Crystal	Space group	System	Method	Remark	Result	observed
Ti3MoCo2	-	(101)-oriented slab, around 9 Å thick, {310} surface in the parent cubic setting, substitutional Rh on the outermost Co sites	PBEsol+DMFT	-	long-time d-shell moment in the paramagnet (maximum over sites) 0.413 μB; largest instantaneous d-shell moment m_inst 1.779 μB; quasiparticle mass enhancement 1.324	-
B2 RuAl	Pm-3m	Pd substituting for Ru, 1 in 16	GGA-PBEsol	-	substitution energy -1.04 eV	-
Ga2Te3Se2	C2/m	-	PET-OMAD-S+D3(BJ) (machine-learned potential)	-	VRH shear modulus G 21.56 GPa; polycrystalline Young's modulus (Hill) 52.82 GPa; Γ-point frequency of the computational cell's topmost phonon branch 275.6 cm⁻¹; isotropic Poisson ratio (VRH) 0.225	-
copper sulfate(101) surface	P-42c	3.9-Å-thick slab	HSE06 hybrid DFT	-	IP 8.82 eV	-
YB2C(010) surface	Pbam	3.4-Å-thick slab	optB86b-vdW	-	electronic DOS in a window of about ±0.2 eV centered on the Fermi energy 0.492 states/eV per atom	-
molybdenum ditelluride	P-6m2	two-dimensional (2D) nanosheet, N = 3 layers	HSE06 hybrid DFT	-	calculated band gap Eg 1.38 eV	MoTe2 (phase not stated): optical gap = 1.1 eV (monolayer, direct gap)
ordered In0.6Al0.1Ga0.3P0.2As0.8	C2	-	r2SCAN meta-GGA	-	conduction-band effective mass 0.05 mₑ	-
ordered YAs0.75Sb0.25	Cmmm	Te substitutional on Sb (Te_{Sb}), sublattice concentration 1/4	GGA-PBEsol	-	substitution energy -1.04 eV	-
Ba2CaLaTe4	P2/m	-	PET-OMAD-S (machine-learned potential)	-	heat of formation -1.60 eV per atom	-
BaBOF3	P21/c	H substitutional on F (H_{F}) (site 2 of 3), sublattice concentration 1/24	r2SCAN meta-GGA	-	calculated maximum bandgap in the neighbourhood of the Fermi energy 5.891 eV; calculated HOMO-LUMO energy gap ΔEHL 5.891 eV	-
CrIr5(010) surface	Cmmm	17.0-Å-thick slab	GGA-PBEsol	-	E_vac − EF 5.35 eV	-
Pt2AgZn2(101) surface	P4/mbm	10.5-Å-thick slab	rev-vdW-DF2	doubtful: it includes the strain energy of another functional's geometry	γ_surf 1.70 J/m^2	-